{"formula": "Hf4N3", "sg": "R-3m", "xc": "the bands' velocities (r²SCAN, with PBEsol's spin-orbit correction)", "plasma energy ħω_p calculated with r2SCAN, including any SOC shift [eV]": 4.18}